DFT (r2SCAN) run on orthorhombic VPd4Pt3 (space group Immm, orthorhombic) finished: Drude plasma frequency = 3.84 eV, RMS Fermi velocity = 2.92 ×10⁵ m/s, interconnect figure of merit ρλ = 11.1 ×10⁻¹⁶ Ω m², lowest free-carrier plasma energy = 2.89 eV, Drude plasma energy (maximum over directions) = 4.30 eV, ρ_0λ along the best axis = 9.14 ×10⁻¹⁶ Ω m²
DFT (r2SCAN) run on LaAgAuSn (space group F-43m) finished: Drude plasma frequency = 5.65 eV, RMS Fermi velocity = 8.67 ×10⁵ m/s, interconnect figure of merit ρλ = 13.7 ×10⁻¹⁶ Ω m²
DFT (r2SCAN) run on CaMg8Cu4 (space group I4/mmm) finished: Drude plasma frequency = 5.26 eV, RMS Fermi velocity = 6.94 ×10⁵ m/s, interconnect figure of merit ρλ = 13.4 ×10⁻¹⁶ Ω m², lowest free-carrier plasma energy = 5.24 eV, Drude plasma energy (maximum over directions) = 5.28 eV, ρ_0λ along the best axis = 13.0 ×10⁻¹⁶ Ω m²
DFT (r2SCAN) run on rhombohedral ScZr3Ru4 (space group R-3m, rhombohedral) finished: Drude plasma frequency = 5.20 eV, RMS Fermi velocity = 8.23 ×10⁵ m/s, interconnect figure of merit ρλ = 15.8 ×10⁻¹⁶ Ω m², lowest free-carrier plasma energy = 5.19 eV, Drude plasma energy (maximum over directions) = 5.21 eV, ρ_0λ along the best axis = 15.7 ×10⁻¹⁶ Ω m²